orthorhombic (Pca2_1) ZrO2(001) ferroelectric capacitor with W(110) electrodes at zero bias, 8 cation planes thick, bcc W strained to fit the film, abrupt single-domain model, polarization counted from cubic fluorite, with 1 O added for each outermost cation at its top interface, polarized away from the top interface, planes counted from the interface that the polarization points away from; r2SCAN+rVV10 (remark: not checked against measurements); out-of-plane polar cation-anion offset in cation plane 1 0.27 Å; out-of-plane polar cation-anion offset in cation plane 2 0.27 Å; out-of-plane polar cation-anion offset in cation plane 3 0.28 Å; out-of-plane polar cation-anion offset in cation plane 4 0.29 Å; out-of-plane polar cation-anion offset in cation plane 5 0.29 Å; out-of-plane polar cation-anion offset in cation plane 6 0.30 Å
hexagonal MoP (P-6m2, no. 187), N(i) migration, transport along [001], the axis of lowest mobility; r2SCAN + harmonic transition-state theory (remark: not checked against measurements; most of the impurity would be trapped at vacancies, so a measured diffusivity would be lower); log10 of the diffusivity in m²/s (100 °C) -38.9; log10 of the diffusivity in m²/s (400 °C) -24.1; log10 of the diffusivity in m²/s (800 °C) -17.3; activation energy of diffusion (Arrhenius slope at 400 °C) 2.46 eV; log10 of the diffusion prefactor D0 in m²/s (400 °C) -5.7
MgO, zirconium substituting for magnesium, net spin moment: 1 μB for charge +1, 2 μB for charge 0; HISS (remark: such values missed their lab check); relaxation energy (charge +1, from the geometry of charge 0) 1.30 eV; Huang Rhys factor (charge +1, from the geometry of charge 0) 16; effective phonon energy (charge +1, along the +1/0 configuration coordinate) 79 meV; relaxation energy (charge 0, from the geometry of charge +1) 1.31 eV; Huang Rhys factor (charge 0, from the geometry of charge +1) 16; effective phonon energy (charge 0, along the +1/0 configuration coordinate) 77 meV
amorphous In-Ga-Zn oxide (In:Ga:Zn = 10:1:1), O atom (bonded to 3 In and 1 Ga at 1.90 to 2.46 Å), defect-free, quenched sample 7; HSE06 on r2SCAN geometries (remark: such values missed their lab check; a learned potential made the glass); quadrupole coupling C_Q of ¹⁷O 3.25 MHz
gaseous Zr(OMe)4(NCMe), name: (acetonitrile)tetramethoxozirconium; B2GP-PLYP-D3(BJ)//ωB97X-D3(BJ) (remark: not checked against measurements; the ion may have a lower form); adiabatic electron affinity (the anion is rearranged) 0.13 eV
NiSi2, open step along [11-2] on the (111) surface, C1 (fluorite) structure, non-reconstructed stepped (597) surface, whole Si-Ni-Si sandwich outermost, one-layer steps between 13.3 Å terraces, energetically second most favourable edge in PBEsol halfway between the chemical potential limits, edge coordination down to 5 at Si, surplus of 1 Si per step period over crystal and terraces; LDA on rescaled PBEsol geometries (remark: the same calculation in r2SCAN+rVV10 missed its lab check); step formation energy per period (chemical potentials midway between the pure elements' limits) 1214 meV; step formation energy per length (chemical potentials midway between the pure elements' limits) 184.9 meV/Å; step formation energy per period (Ni-rich, at pure Ni's chemical potential) 1559 meV; step formation energy per period (Si-rich, at pure Si's chemical potential) 869 meV
C2/m β-Ga2O3 with 1.67% B substitution on the Ga sublattice (6.3×10²⁰ dopants/cm³), neutral dopant in a periodic supercell, site coordinated by 4 O, undoped r2SCAN lattice parameters, Cs site symmetry, without SOC; LAK on r2SCAN geometries (remark: not checked against measurements; another form is close in energy, and other methods may prefer it); dopant scattering potential for electrons (rms matrix element times cell volume, between states 0.56 Å⁻¹ apart and 0.92 eV from the band edge) 65 eV Å³
added calcium atom in borosilicate glass with B:Si = 4:15, defect charge +1, EF at mid-gap, mean over cells (lowest-energy site in each); r2SCAN+rVV10 on r2SCAN geometries (remark: not checked against measurements; the glass is a bond-switching model; charge or spin leaves the guest in some cells); solution energy (against bulk Ca) -0.85 eV; solution energy (against a free Ca atom) -3.09 eV
the gas-phase protolysis Si(CH3)4 + HI → SiI(CH3)3 + CH4; PW6B95-D3(BJ)//ωB97X-D3(BJ) (remark: the same calculation in ωB97M-V missed its lab check on activation energies); activation enthalpy at 298 K (from separated reactants, singlet path) 128.3 kJ/mol
SiO2 film on the Si(001) substrate in model 3, O atom (bonded to 2 Si at 1.62 to 1.65 Å with an angle of 134°; 3.0 Å from the defect's centre; 1.3 Å into the amorphous SiO2 from the interface) at a Si dangling bond (backed by three Si, a centre of the Pb family) with B in place of the Si (charge 0; 1.2 Å into the Si from the interface) in a stack; HSE06 ΔSCF (remark: atoms' shifts narrowly missed their lab check; one small model of the interface); core-level O 1s binding-energy shift (relative to the same atom without the defect) 0.02 eV
ZrSiO4 (I41/amd), Ba on Si's site; r2SCAN with HSE06 band edges (remark: the host's gap may be too narrow; the carriers probably lie mostly on the host's atoms); transition level above valence band (+3/+1) 0.93 eV; transition level below conduction band (+3/+1) 5.52 eV; transition level above valence band (+1/0) 1.44 eV; transition level below conduction band (+1/0) 5.01 eV
bare Ag(111), ordered monolayer of the alkyne C12H5F17 (R-C≡CH → RCC* + ½ H2, R = 1H,1H,2H,2H-perfluorodecyl), 2.78 molecules per nm², 1 per cell; rev-vdW-DF2 (remark: this kind of calculation missed its lab check; such tilts were far too large); tilt of the tails from the surface normal 49 degrees